DFT results

formula; space group; case; method; remark; result
Al₂Cu; I4/mcm; Ru_Al; PBEsol on r2SCAN geometries; not checked against measurements; solution energy (against bulk Ru and bulk Al) 0.25 eV
single Mg impurity atom in fluorosilicate glass (FSG) (SiOF) with 7% F; -; +2 charge state, Fermi level at the middle of the gap, averaged over supercells using the most stable site in each; PBEsol on r2SCAN geometries; "not checked against measurements; the glass is a bond-switching model"; "solution energy (against bulk Mg) 0.09 eV; solution energy (against a free Mg atom) -1.62 eV"
Si₂Ti; Fddd; boron trapped by the silicon vacancy, B adjacent to 3 Si and 3 Ti, including the cost of creating the vacancy, alpha-rhombohedral boron as B source, elemental reservoir for the removed Si; RPBE on rescaled r2SCAN geometries; not checked against measurements; solution energy (without zero-point energy) 1.84 eV
an extra Mo atom in amorphous TiO2; -; charge +4, Fermi level at mid-gap, mean over cells' lowest sites; r2SCAN; "not checked against measurements; a learned potential made the glass; charge or spin leaves the guest in some cells"; "solution energy (against bulk Mo) -3.88 eV; solution energy (against a free Mo atom) -9.50 eV"
excess Ru atom in non-crystalline Ta₃₆Si₁₄N₅₀; -; starting positions at the largest voids, after relaxation, mean over sites; RPBE on r2SCAN geometries; "not checked against measurements; a learned potential made the glass; the glass settled further at some sites"; solution energy (against bulk Ru) 0.58 eV
NTa₂; P3̄1m; Ni_Ta; PBEsol on r2SCAN geometries; not checked against measurements; solution energy (against bulk Ni and bulk Ta) 2.28 eV
NW₂; I4₁/amd; Ta_W; PBEsol on r2SCAN geometries; "not checked against measurements; the host's order may not be its lowest"; solution energy (against bulk Ta and bulk W) -1.43 eV
excess Cu atom in non-crystalline ZrSiO₄; -; +1 charge state, Fermi level at the middle of the gap, averaged over supercells using the most stable site in each; PBEsol on r2SCAN geometries; "not checked against measurements; a learned potential made the glass"; "solution energy (against bulk Cu) 0.46 eV; solution energy (against a free Cu atom) -3.62 eV"
densified SiO₂ glass; -; one Ar atom, most stable site in a single supercell, center 2.77 Å from the nearest unperturbed host atom, shortest guest–host distance d(Ar–O) = 2.89 Å; PBE0-D3(BJ) on r2SCAN+rVV10 geometries; "not checked against measurements; the glass is a bond-switching model"; solution energy (from the free gas, negative if bound) 0.14 eV
excess Co atom in non-crystalline SiO₂; -; in the 0 charge state, mean over the most stable site of each cell; r2SCAN+rVV10 on r2SCAN geometries; "not checked against measurements; a learned potential made the glass"; "solution energy (against bulk Co) 3.25 eV; solution energy (against a free Co atom) -1.64 eV"
NiSi; Pnma; Mg_Ni; RPBE on r2SCAN geometries; not checked against measurements; solution energy (against bulk Mg and bulk Ni) 2.59 eV
Ta4N5; I4/m; Ag on Ta's site, rich limits set by the pure elements or spontaneous vacancies, ignoring other compounds; RPBE on r2SCAN geometries; not checked against measurements; "solution energy (Ta-rich, Ag from bulk Ag) 4.99 eV; solution energy (N-rich, Ag from bulk Ag) 3.23 eV"